First-principles data

Within binary-encounter-Bethe (BEB) theory on G0W0 levels//ωB97X-D3(BJ), gaseous Cu(acac)(NCMe) (name: (acetonitrile)(acetylacetonato)copper) (remark: not checked against measurements) is found to have an electron-impact ionization rate coefficient (Maxwellian electrons, kT = 2 eV) of 1.2e-15 m³/s, an electron-impact ionization rate coefficient (Maxwellian electrons, kT = 3 eV) of 7.3e-15 m³/s, an electron-impact ionization rate coefficient (Maxwellian electrons, kT = 5 eV) of 4e-14 m³/s and an electron-impact ionization rate coefficient (Maxwellian electrons, kT = 10 eV) of 1.9e-13 m³/s.
Within r²SCAN+rVV10, the etch step *InF + HF(g) → *InF-F + H (on 1 As) (HF splitting its H-F bond; once the site has reacted with 1 HF) on (110) face of In$_{0.5}$Ga$_{0.5}$As with no preadsorbed species (A$_{cell}$ = 1.46 nm²) (remark: not checked against measurements; the alloy is an ordered stand-in) is found to have an adsorption energy before reaction (negative if bound) of -1.26 eV.
The band of the O-H stretch of OH bonded to Si (one mode per cell) at the reacting site after the step (O)2Hf(NEtMe)2* + H2O → (O)2Hf(NEtMe)(OH)* + HNEtMe (earlier: Hf(NEtMe)4 binds at O-H and loses NEtMe as HNEtMe, then the grafted group loses NEtMe as HNEtMe to another O-H) on amorphous SiO2 with 4.1 OH per nm² (1.5 nm² cell) was studied in rev-vdW-DF2 (remark: such values missed their lab check in r2SCAN+rVV10; one small patch, and a learned potential made the glass; the product may have lower forms), where its harmonic wavenumber equals 3684 cm-1.
Within HSE06-D3(BJ)//r²SCAN+rVV10, the ligand transfer F* + SiHCl(CH3)2 → Cl* + SiHF(CH3)2, which hands Cl to a top Ga atom (originally bonded to 6 F) on GaF$_{3}$(01$\bar{1}$2) surface at a six-coordinate site (2.01 nm² slab cell) (remark: not checked against measurements) is found to have an energy of the most strongly bound state found (relative to the separated reactants) of -1.92 eV and a reaction energy (from the most strongly bound state found to the separated products) of 1.31 eV.
The removal of one surface atom as CF4(g) on 4H-SiC(11$\bar{2}$0) dosed from the pristine state to 11.2 adsorbed HF per nm² (1.07 nm² slab cell) was studied in rev-vdW-DF2//r²SCAN+rVV10 (remark: not checked against measurements; a rebuilt layer, which a real surface needn't reach; an upper bound), where its removal energy (at the easiest site found, with any ligands taken from the surface) equals 9.78 eV.
Within DFT-PBEsol, (Y, Al) co-substituted perovskite BaTiO$_{3}$ (2 Y on Ba sites and 2 Al on Ti sites per 8 formula units) (one SQS model, zero stress, Cm phase, pseudocubic setting a ≤ b ≤ c, monodomain state at 0 K, mechanically clamped) (remark: the same calculation in r2SCAN+rVV10 missed its lab check; the cell is polar, so this may be a frozen ferroelectric's response; its symmetry isn't settled) is found to have a lowest principal static permittivity of 30.6, a middle principal static permittivity of 85.2 and a highest principal static permittivity of 89.4.
Within ωB97X-D3(BJ), the transition state for the abstraction channel leading to Hf(CH$_{3}$O)$_{3}$(HCHO) + CH$_{4}$ in the gas-phase reaction of Hf(CH$_{3}$O)$_{4}$ with CH$_{3}$ (doublet pathway) is found to have a magnitude of the imaginary frequency of 1676 cm-1, a total Hirshfeld charge on the first reactant's atoms of 0.03 e and a net spin population on the first reactant's atoms of 0.47.
A defect pair of substitutional Sb and substitutional C in silicon-I (total magnetization (μB): 0 for q = +1, 1 for q = 0) was studied in HISS (remark: the pair isn't bound at some charges; such values missed their lab check), where its relaxation energy (charge +1, from the geometry of charge 0) equals 0.72 eV, its Huang Rhys factor (charge +1, from the geometry of charge 0) equals 18, its effective phonon energy (charge +1, along the +1/0 configuration coordinate) equals 41 meV, its effective phonon energy (charge 0, along the +1/0 configuration coordinate) equals 22 meV and its emission width at 0 K (hole capture at charge 0) equals 0.32 eV.